Calculated properties

Within DFT-r2SCAN, substitutional Ag on the Ni site (AgNi) in Ni3Sn-type Ni3In (16.7% Ag) is found to have a maximum local spin moment of 0.225 μ_B.
a (11-20)-oriented rhombohedral RaRhF6 surface (space group R-3m, rhombohedral) (11.4 Å film) was studied in DFT-r2SCAN, where its maximum local spin moment equals 0.650 μ_B.
a (1 0 0)-oriented orthorhombic EuFeO3 surface (space group Pnma, orthorhombic) (10.7 Å film) was studied in HISS (remark: not the ground state), where its maximum local spin moment equals 5.989 μ_B.
Within DFT-PBEsol, a (0 0 1)-oriented PbFCl-type NdSF surface (13.6 Å film) (remark: doubtful: the run may have ended in a false, metastable or unconverged electronic or spin state) is found to have a maximum local spin moment of 3.030 μ_B.